First-principles data

regular Al-O bond near the interface of amorphous Al<sub>2</sub>O<sub>3</sub> on SnO(001), 0.4 Å into the amorphous Al2O3 from interface 1, total charge 0, reaction: Al-O + HF → Al-F + H-O | HISS (remark: one path at one site in one model; the bonds that change differ from those named; an end point may not be fully relaxed; may include a change elsewhere in the stack; more than one step, with one saddle converged; the path dips below its start; HSE06 and r2SCAN have different tops; not checked against measurements) | forward reaction barrier: 0.14 eV